compound; symmetry; functional; result
SrNb3Se6; P63/mcm; HSE06; calculated E_g 0.00 eV
monoclinic Ni2PtCu2Ga2; C2/m, #12; r2SCAN; "CIELAB lightness 81; CIELAB a* -1; b* value 5; CIELAB chroma 5"
orthorhombic SeOF2; Pca2_1, #29; r2SCAN+rVV10; "electron DOS effective mass 1.4 m₀; conduction band effective density of states N_c at room temperature 4.2e+19 cm^-3; ΔE to next CB 0.14 eV; effective hole mass 2.0 m₀; hole DOS effective mass 2.3 m₀; valence band effective density of states N_v at room temperature 9e+19 cm^-3"
trigonal Pt2Au; P-3m1, #164; r2SCAN; "elastic modulus c11 328 GPa; elastic modulus c12 193 GPa; elastic modulus c13 180 GPa; elastic modulus c33 301 GPa; elastic modulus c44 25.7 GPa; elastic modulus c14 -11.5 GPa"